First-principles data

Compound  Space group  Case  Theory  Remark  Calculated electronic band gap [eV]  observed
CsAlBiH  P3m1  -  HISS  -  1.50  -
tetragonal Mg2P2Sr  I4/mmm, no. 139  -  HSE06 hybrid DFT  -  1.24  -
YPt2B2C  I4/mmm  -  HISS+SOC  -  0.00  band gap = 0 eV (LuNi2B2C type, a metal, no gap)
rhombohedral CdS3Se3Zn5  R3, no. 146  superlattice period 1 + 1  TASK  -  2.78  -
LaAmI6  P-6  1 + 1 superlattice  r2SCAN meta-GGA  doubtful  0.00  -
orthorhombic ordered Zr0.5Ti0.5Si2  Amm2, no. 38  superlattice period 1 + 1  rVV10  -  0.00  -
rock-salt potassium bromide  -  -  QSGW  -  8.03  band gap = 7.6 eV
tetragonal AgCdCuS4Sn  I-4, no. 82  -  revPBE0  -  1.87  -
orthorhombic BiGd4O4Sb  Pmmn, no. 59  superlattice period 2 + 2  HSE06 hybrid DFT  -  0.00  -
orthorhombic PdSTe  P212121, no. 19  -  DFT (PBEsol)  -  0.00  -
monoclinic AgAlBrGaS3  Pm, no. 6  superlattice period 2 + 2  r2SCANh  -  2.68  -
hexagonal OSc2Zr  P63/mmc, no. 194  -  HSE06 hybrid DFT  -  0.00  -
monoclinic F2SSeY2  P2/m, no. 10  superlattice period 1 + 1  TPSSh  -  3.31  -
trigonal CMoV  P-3m1, no. 164  superlattice period 2 + 2  r2SCAN meta-GGA  -  0.00  CMoV (hexagonal): band gap = 0 eV (a metal, no gap)
trigonal Ag2AsCaPSr  P3m1, no. 156  superlattice period 1 + 1  MS2  doubtful: the gap is so narrow that the bands may be crossed or inverted  0.02  -
monoclinic AgH4Li3S2Se2  P2, no. 3  superlattice period 2 + 2  HSEsol  -  3.46  -
rhombohedral AgAuCdCuSc4  R3m, no. 160  superlattice period 1 + 1  optPBE-vdW  -  0.00  -
YInN  P3m1  2 + 2 superlattice  WC  -  0.00  -
trigonal Ge2Hf6N  P-31m, no. 162  -  HSE06 hybrid DFT  -  0.00  -
tetragonal BCCo2La  I4mm, no. 107  -  PBEsol+U  -  0.00  -
monoclinic I2Pb3SSe  Cm, no. 8  superlattice period 1 + 1  GLLB-SC  -  2.49  -
trigonal NiO4Pt  P-3m1, no. 164  superlattice period 3 + 3  r2SCAN+rVV10  -  0.37  -
Sn6TeSe  Pmmm  1 + 1 superlattice  HSE06 hybrid DFT  -  0.00  -
tetragonal ordered Mg0.5Cd0.5Se  I-42d, no. 122  -  M08-SO  -  3.85  -
trigonal Li2NbO4Ta  P-3m1, no. 164  superlattice period 2 + 2  PBEsol+DMFT  doubtful: the cell may not be fully relaxed  1.58  -
trigonal Al2Co2Ga  P-3m1, no. 164  -  DFT (PBEsol)  -  0.00  -
Rb2SrCaAs2  P-4m2  -  HSE06 hybrid DFT  -  1.71  -
Cr2B  I4/mcm  -  PBEsol+DMFT  -  0.00  band gap = 0 eV (tetragonal, metallic, no gap)
MnSeTe  -  two-dimensional crystal, bilayer, parallel stacking, Se over Se  mTASK  -  0.00  -
ordered AgBr0.5I0.5  -  two-dimensional crystal, double layer, 180° relative rotation, I facing a hollow of the other layer  rev-vdW-DF2  -  1.15  -
rhombohedral GeO3Zr  R3m, no. 160  -  HSE06 hybrid DFT  -  4.72  -
tetragonal Hf2InSc4Tl  P4/mmm, no. 123  superlattice period 1 + 1  HSE06 hybrid DFT  -  0.00  -